YHfNi4Ga2 (space group P-6m2, hexagonal) was studied in HSE06, where its formation energy from the elements equals -0.60 eV/atom.
Within PBEsol+D3(BJ), zinc sulfide (space group P4_2/mnm, tetragonal) is found to have a formation energy from the elements of -0.80 eV/atom. Experimentally, ZnS (phase not stated) has a formation enthalpy of -202.9 kJ/mol, or -1.051 eV/atom (298 K).
Within r²SCAN, Al3PO7 (space group R3m) is found to have a formation energy from the elements of -3.05 eV/atom.
Within HSE06+D3(BJ), RbTaOBr4 (space group C2) is found to have a formation energy from the elements of -1.84 eV/atom.
Ta2WNb2C5 (space group P3m1, trigonal) was studied in r²SCAN, where its formation energy from the elements equals -0.26 eV/atom.
Within AM05, Ba5In (space group P4/mmm) (remark: doubtful: it includes the strain energy of another functional's geometry) is found to have a formation energy from the elements of -0.12 eV/atom.
LuCr2Si2 (space group I4/mmm, tetragonal) was studied in PET-OMat-S (machine-learned potential), where its formation energy from the elements equals -0.45 eV/atom.
Within GGA-PBEsol, LaCd (space group Cmcm, orthorhombic) is found to have a formation energy from the elements of -0.28 eV/atom.